Calculations on BiAlO3 (space group R3m) (+1.5% biaxial strain in the (0001) plane, other dimensions held) with GLLB-SC yield a hole conductivity effective mass (directional harmonic mean) of 1.712 m_e.
Calculations on ordered Ge2.5Si0.5N4 (space group F-43m) (+3% biaxial strain in the (111) plane, other dimensions held) with DFT (PBE) (remark: doubtful) yield a hole conductivity effective mass (directional harmonic mean) of 0.747 m_e.